| crystal | case | method | remark | solute segregation energy, referenced to a substitutional site in bulk Mo (negative values favour segregation) [eV] |
|---|---|---|---|---|
| Ge impurity at the bcc-Mo Σ13(510)[001] STGB | most stable interstitial site, one solute atom per 0.76 nm² | DFT (r2SCAN) | this method missed its lab check | -0.67 |